According to HSE06, BiTeF (P3m1) has a calculated least direct gap of 1.66 eV and a calculated band gap with spin-orbit coupling of 0.59 eV.
At the HSE06 level, Sr2SnTcO6 (P21/c) shows a calculated least direct gap of 2.87 eV, a density of 6.37 g/cm³ and an energy above competing phases of 11 meV/atom.
According to HSE06, TaOI2Cl (C2/m) has a calculated least direct gap of 2.22 eV.
According to r2SCAN+U, Be2V(PO4)2 (P-3) has a calculated least direct gap of 3.80 eV.
At the HSE06 level, Cs2AgAu (Fm-3m) shows a calculated least direct gap of 0.98 eV and a calculated band gap with spin-orbit coupling of 0.24 eV.
According to r2SCAN+rVV10, ZnAl2SnO6 (Cm) has a calculated least direct gap of 1.15 eV.
At the r2SCAN level, CaPtP2F2 (P21/c) (non-spin-polarized) shows a calculated least direct gap of 0.73 eV.
According to r2SCAN+U+rVV10, Bi2CoSnO6 (C2/c) has a calculated least direct gap of 2.95 eV.
At the r2SCAN level, Hf2GeO6 (P21/c) shows a calculated least direct gap of 5.06 eV.
According to rev-vdW-DF2, (CH3F)2(Cl2) (C2/m) has a calculated least direct gap of 2.97 eV.
According to r2SCAN, Sr3SnO4 (P63mc) has a calculated least direct gap of 1.66 eV.
According to r2SCAN, Mg3GeO5 (Pmma) has a calculated least direct gap of 2.46 eV.
At the HSE06 level, BeB9O13(OH)3 (P1) shows a calculated least direct gap of 9.65 eV.
According to HSE06, Cd2TeSe (P-4m2) has a calculated least direct gap of 1.32 eV.
According to HSE06, BeCN2 (R-3m) has a calculated least direct gap of 5.17 eV.
At the r2SCAN+U level, Co2Mn2VO6(PO4) (C2) shows a calculated least direct gap of 1.19 eV.
According to HSE06, Mg5SeS4 (I4/mmm) has a calculated least direct gap of 3.66 eV.
According to r2SCAN+U, NiCoScF7 (Pna21) has a calculated least direct gap of 4.08 eV.
At the HSE06 level, TcTe2O6 (I4cm) shows a calculated least direct gap of 2.60 eV, a density of 5.51 g/cm³ and an energy above competing phases of 47 meV/atom.
According to r2SCAN, Ge2MoO7 (P1) has a calculated least direct gap of 2.89 eV.
When Al4GeO8 (phase not stated) is measured, the density is 3.63 g/cm³. According to HSE06, Al4GeO8 (P21/c) has a calculated least direct gap of 5.94 eV, a density of 4.57 g/cm³ and an energy above competing phases of 40 meV/atom.
According to r2SCAN, zircon-type ScPO4 (I41/amd) has a calculated least direct gap of 5.42 eV.
At the r2SCAN+U level, RbFe3Mo2O11 (P321) shows a calculated least direct gap of 2.31 eV.
According to HSE06, MgZnBe4N4 (P2/m) has a calculated least direct gap of 5.10 eV.
At the r2SCAN+rVV10 level, Hg2AsBr (I-42d) shows a calculated least direct gap of 0.21 eV.
According to HSE06, Zn2SeS (Pna21) has a calculated least direct gap of 2.98 eV.
According to r2SCAN, Li2Cu2O3 (P-1) has a calculated least direct gap of 0.98 eV.
According to HSE06, SrCdHf2O6 (Pmn21) has a calculated least direct gap of 4.69 eV and a calculated band gap with spin-orbit coupling of 4.63 eV.
According to HSE06, Cd3AsI3 (R3m) has a calculated least direct gap of 2.26 eV and a calculated band gap with spin-orbit coupling of 2.03 eV.
At the r2SCAN level, Bi2IrO5 (C2/c) shows a calculated least direct gap of 0.23 eV.
At the r2SCAN level, Sr2ZrO4 (Pbca) shows a calculated least direct gap of 4.25 eV.
At the r2SCAN+rVV10 level, SrPtAs2O5 (C2/c) shows a calculated least direct gap of 2.58 eV.